According to PET-OMat-S (machine-learned potential), Ag1 Be1 Na1 Se4 Si1 (I-4) (I-4 order with 33% unlike pairs) has a total energy minus that of the I-4 configuration in which 100% of pairs are unlike of 86.50 meV atom⁻¹.
At the HSE06 hybrid DFT level, Ga1 K1 S4 Si1 (I-4) (I-4 order with 33% unlike pairs) shows a total energy minus that of the I-4 configuration in which 100% of pairs are unlike of 59.19 meV atom⁻¹.
At the DFT-LDA level, KGaGeO4 (C2) (remark: doubtful: it includes the strain energy of another functional's geometry) shows a total energy minus that of the I-4 configuration in which 100% of pairs are unlike of 26.97 meV atom⁻¹.
At the DFT-LDA level, Al1 Na1 O4 Si1 (C2) (remark: doubtful: it includes the strain energy of another functional's geometry) shows a total energy minus that of the I-4 configuration in which 100% of pairs are unlike of 39.39 meV atom⁻¹.